## Ga4As3Bi (Pmm2)
PBEsol results
density ρ: 5.990 g cm⁻³
average distance from each atom to its closest neighbor: 2.488 Å
lattice parameter a: 4.110 Å
b-axis lattice constant: 8.246 Å
lattice constant c: 5.829 Å
average nearest-neighbor distance at the 4-coordinate Bi site: 2.673 Å

## SnPdCuAg (F-43m)
PBE results
density ρ: 9.816 g cm⁻³
average distance from each atom to its closest neighbor: 2.793 Å
lattice parameter a: 6.450 Å
average nearest-neighbor distance at the 8-coordinate Pd site: 2.793 Å

## Zr2HfSe6 (Immm)
LDA results
density ρ: 6.998 g cm⁻³
average distance from each atom to its closest neighbor: 2.732 Å
lattice parameter a: 4.095 Å
b-axis lattice constant: 6.588 Å
lattice constant c: 14.68 Å
average nearest-neighbor distance at the 4-coordinate Se site: 2.797 Å

## Ga2AlAs3 (P3m1)
PBEsol results
density ρ: 4.752 g cm⁻³
average distance from each atom to its closest neighbor: 2.452 Å
lattice parameter a: 3.998 Å
lattice constant c: 19.75 Å
average nearest-neighbor distance at the 4-coordinate As site: 2.455 Å